First-principles data

With PBE, we obtain for CdO (space group No. 225) an a-axis length of 4.762 Å, a ρ$_{calc}$ of 7.901 g/cc, a mean nearest-neighbour distance of 2.381 Å and a closest atom–atom distance of 2.381 Å. In the lab, CdO (Fm-3m) shows a = 4.695 Å (298 K) and a density of 8.2386 g/cm³ (rock salt, 300 K, X-ray density). Calculations on Al$_{2}$GaP$_{3}$(010) (space group No. 9) (11.7 Å thick) with PBE yield an ionization potential of 5.6 eV. With PBEsol, we obtain for SnSi2C3 (space group Cmc21) a ρ$_{calc}$ of 4.903 g/cc, a mean nearest-neighbour distance of 1.933 Å, an a-axis length of 9.690 Å, a lattice parameter b of 5.585 Å, a lattice parameter c of 5.279 Å and an average nearest-neighbor distance around Si (CN = 4) of 1.894 Å. Calculations on ordered Sn$_{0.25}$Ge$_{0.75}$ (space group No. 160) with PBE yield a ρ$_{calc}$ of 5.181 g/cc, a mean nearest-neighbour distance of 2.547 Å, an a-axis length of 4.238 Å, a lattice parameter c of 20.81 Å and an average nearest-neighbor distance around Ge (CN = 4) of 2.582 Å. With HSE06@PBE, we obtain for Al$_{2}$GaSb$_{3}$ (space group No. 156) a theoretical largest spacing between adjacent energy levels near the Fermi level of 1.113 eV and a theoretical ε(lowest unoccupied) − ε(highest occupied) of 1.113 eV. Calculations on the (11-20) surface of CuGaSTe (space group R3m) (4.0 Å film) with PBEsol yield an E$_{surf}$ of 0.3 J m⁻². Calculations on Co substituting for Cr in CrF3 (space group R-3c) (1 in 8) with PBE0 (remark: doubtful) yield a theoretical largest spacing between adjacent energy levels near the Fermi level of 2.543 eV. Calculations on LuYB$_{4}$C$_{4}$ (space group No. 83) with PBEsol yield an electronic DOS in a window of about ±0.4 eV centered on the Fermi energy of 0.161 states/eV per atom, a Voigt–Reuss–Hill shear modulus of 132.2 GPa, a Young's modulus (Voigt–Reuss–Hill average) of 321.8 GPa, a maximum zone-centre phonon frequency ω$_{max}$ of the modelled cell of 1370 1/cm, a ΔH$_{mix}$ relative to YB$_{2}$C$_{2}$ (P4/mbm) and LuB$_{2}$C$_{2}$ (P4/mbm) of 2.339 meV per atom and a Poisson's ratio (Voigt–Reuss–Hill average) of 0.217. Calculations on WTaCN (space group No. 25) with r2SCAN yield a formation energy of -0.6 eV atom⁻¹. With PBEsol, we obtain for the neutral point defect V$_\text{Co}$ in Co$_{4}$MoTa (space group No. 216) (24-atom supercell) (remark: doubtful) an electronic DOS in a window of about ±0.4 eV centered on the Fermi energy of 1.566 states/eV per atom, a DOS spin polarization near E$_{F}$ of -1.93 %, a M$_{tot}$ per cell of 1.305 μB and a maximum local spin moment of 0.724 μB. Calculations on the (001) surface of Cu (space group Fm-3m) (5.4 Å film) with PBEsol yield an electron work function of 4.8 eV. In experiments on it, the work function is 4.59 eV (fcc, single crystal, (001) face). With PBE+D3(BJ), we obtain for a sheet of ZrHf$_{2}$Se$_{6}$ (space group No. 12) (1 ML) a theoretical electronic band gap of 0.4 eV. With PET-MAD-S 1.6 (machine-learned potential), we obtain for the point defect Zr$_\text{Hf}$ in MoHfN$_{2}$ (space group No. 187) (sublattice concentration 1/9) a substitution energy of 0.0 eV. Calculations on In3GaSe4 (space group Pm) with SevenNet-0+D3(BJ) (machine-learned potential) yield a lowest optical phonon frequency at Γ (imaginary shown as negative) of 31.98 1/cm. Calculations on a sheet of GeP with PBEsol yield a theoretical largest spacing between adjacent energy levels near the Fermi level of 1.626 eV and a theoretical ε(lowest unoccupied) − ε(highest occupied) of 1.626 eV. With PBE, we obtain for Cd$_{3}$SSe$_{2}$ (space group No. 164) an a-axis length of 3.991 Å and a lattice parameter c of 9.796 Å.